First-principles data

short-circuited W(110)/HfO₂(001)/W(110) capacitor with a polar Pca2_1 film, 8 cation planes thick, bcc W strained to fit the film, abrupt single-domain model, polarization counted from cubic fluorite, with 1/2 O added and 1/2 H added for each outermost cation at its top interface, polarized away from the top interface, at the interface that the polarization points away from by r²SCAN+rVV10 (remark: not checked against measurements) → N_contacts/A for H(film)–W(electrode) 7.6 per nm², shortest distance from a film hydrogen atom to an electrode tungsten atom 1.82 Å, mean separation of film H and electrode W atoms in contact across the interface 1.91 Å, N_contacts/A for O(film)–W(electrode) 25.5 per nm², shortest distance from a film oxygen atom to an electrode tungsten atom 2.02 Å, mean separation of film O and electrode W atoms in contact across the interface 2.15 Å